First-principles data

* PdAu2Sn3 (R-3c), 119Sn Mössbauer spectrum: r2SCAN meta-GGA Sn isomer shift relative to CaSnO₃ or SnO₂ 2.15 mm/s, Mössbauer quadrupole splitting of tin 0.45 mm/s, Vzz at the Sn nucleus -5.37 ×10²¹ V/m², EFG asymmetry parameter η at the Sn site 0.08
* Ba₃NiSn₂O₉ (P3̄m1), Mössbauer signal from 119Sn nuclei: r2SCAN meta-GGA Sn isomer shift relative to CaSnO₃ or SnO₂ 0.11 mm/s, Mössbauer quadrupole splitting of tin 0.04 mm/s, Vzz at the Sn nucleus -0.44 ×10²¹ V/m², EFG asymmetry parameter η at the Sn site 0.00
* Ag₃Sn₂Si₃P₆ (I4̄3m), Mössbauer signal from 119Sn nuclei: r2SCAN meta-GGA Sn isomer shift relative to CaSnO₃ or SnO₂ 2.50 mm/s, Mössbauer quadrupole splitting of tin 1.12 mm/s, Vzz at the Sn nucleus -13.5 ×10²¹ V/m², EFG asymmetry parameter η at the Sn site 0.00
* Y₂Ru₅SnB₂ (P4/mbm), Mössbauer signal from 119Sn nuclei: r2SCAN meta-GGA Sn isomer shift relative to CaSnO₃ or SnO₂ 1.35 mm/s, Mössbauer quadrupole splitting of tin -1.03 mm/s, Vzz at the Sn nucleus 12.5 ×10²¹ V/m², EFG asymmetry parameter η at the Sn site 0.00
* SrAg₂SnS₄ (I222), Mössbauer signal from 119Sn nuclei: r2SCAN meta-GGA Sn isomer shift relative to CaSnO₃ or SnO₂ 1.36 mm/s, Mössbauer quadrupole splitting of tin -0.05 mm/s, Vzz at the Sn nucleus 0.56 ×10²¹ V/m², EFG asymmetry parameter η at the Sn site 0.10
* Hg₇SnP₄Br₆ (P2₁3), Mössbauer signal from 119Sn nuclei: r²SCAN+rVV10 Sn isomer shift relative to CaSnO₃ or SnO₂ 3.66 mm/s, Mössbauer quadrupole splitting of tin 0.83 mm/s, Vzz at the Sn nucleus -10.1 ×10²¹ V/m², EFG asymmetry parameter η at the Sn site 0.00
* SnB2O3F2 (P31m), 119Sn Mössbauer spectrum: r2SCAN meta-GGA Sn isomer shift relative to CaSnO₃ or SnO₂ 4.06 mm/s, Mössbauer quadrupole splitting of tin 1.44 mm/s, Vzz at the Sn nucleus -17.4 ×10²¹ V/m², EFG asymmetry parameter η at the Sn site 0.00
* Mg₉GaSn₂ (P4/mmm), Mössbauer signal from 119Sn nuclei: r2SCAN meta-GGA Sn isomer shift relative to CaSnO₃ or SnO₂ 2.03 mm/s
* Ca₃AuAl₃Sn₂ (P6̄2m), Mössbauer signal from 119Sn nuclei: r2SCAN meta-GGA Sn isomer shift relative to CaSnO₃ or SnO₂ 1.88 mm/s, Mössbauer quadrupole splitting of tin 1.84 mm/s, Vzz at the Sn nucleus -22.2 ×10²¹ V/m², EFG asymmetry parameter η at the Sn site 0.00
* La2Pd4AlSn (P-3m1), 119Sn Mössbauer spectrum: r2SCAN meta-GGA Sn isomer shift relative to CaSnO₃ or SnO₂ 1.63 mm/s, Mössbauer quadrupole splitting of tin -0.60 mm/s, Vzz at the Sn nucleus 7.28 ×10²¹ V/m², EFG asymmetry parameter η at the Sn site 0.00
* BaSn₂Bi₃ (Pmmn), Mössbauer signal from 119Sn nuclei: r²SCAN+rVV10 Sn isomer shift relative to CaSnO₃ or SnO₂ 2.70 mm/s, Mössbauer quadrupole splitting of tin 0.73 mm/s, Vzz at the Sn nucleus -8.29 ×10²¹ V/m², EFG asymmetry parameter η at the Sn site 0.65
* Nb6RhSn (Pm-3), 119Sn Mössbauer spectrum: r2SCAN meta-GGA Sn isomer shift relative to CaSnO₃ or SnO₂ 1.45 mm/s, Mössbauer quadrupole splitting of tin 0.00 mm/s
* SrAg₂SnGe (I4mm), Mössbauer signal from 119Sn nuclei: r2SCAN meta-GGA Sn isomer shift relative to CaSnO₃ or SnO₂ 1.93 mm/s, Mössbauer quadrupole splitting of tin -0.32 mm/s, Vzz at the Sn nucleus 3.84 ×10²¹ V/m², EFG asymmetry parameter η at the Sn site 0.00
* CoPt₉Sn₂ (P4/mmm), Mössbauer signal from 119Sn nuclei: r2SCAN meta-GGA Sn isomer shift relative to CaSnO₃ or SnO₂ 1.43 mm/s, Mössbauer quadrupole splitting of tin -0.10 mm/s, Vzz at the Sn nucleus 1.21 ×10²¹ V/m², EFG asymmetry parameter η at the Sn site 0.00
* Y₃Pd₂PtSn₃ (P6̄2m), Mössbauer signal from 119Sn nuclei: r2SCAN meta-GGA Sn isomer shift relative to CaSnO₃ or SnO₂ 1.65 mm/s, Mössbauer quadrupole splitting of tin 0.79 mm/s, Vzz at the Sn nucleus -8.32 ×10²¹ V/m², EFG asymmetry parameter η at the Sn site 0.97
* La3Cu4Sn2Ge2 (Immm), 119Sn Mössbauer spectrum: r2SCAN meta-GGA Sn isomer shift relative to CaSnO₃ or SnO₂ 1.74 mm/s, Mössbauer quadrupole splitting of tin 1.00 mm/s, Vzz at the Sn nucleus -10.7 ×10²¹ V/m², EFG asymmetry parameter η at the Sn site 0.90